Calculated properties

| formula | symmetry | method | remark | result | measured |
|---|---|---|---|---|---|
| body-centered cubic rubidium | - | LDA | - | B0 4 GPa | bulk modulus 2.5 GPa (bcc) |
| KNa3Br4 | Pm-3m | PW91 | doubtful: it includes the strain energy of another functional's geometry | NaBr–KBr mixing energy (Fm-3m endmembers as reference) 31.52 meV per atom | - |